Q: What does LDA give for a neutral nickel-site vacancy (VNi) in BaIrNiAs2 (barium iridium nickel arsenide) (I-4m2) (25-atom supercell)?
A: The DOS near E_F (about ±0.4 eV) is 0.785 states/eV per atom.

Q: What does r2SCAN give for hafnium replacing tungsten (HfW) in W2Fe3Si (tungsten iron silicide) (P63/mmc) (8.33% Hf doping)?
A: The DOS near E_F (about ±0.4 eV) is 0.508 states/eV per atom, the near-E_F spin polarization is 21.90 %, the total magnetic moment per cell is 44.51 Bohr magnetons and the highest spin magnetic moment among all atomic sites is 2.542 Bohr magnetons.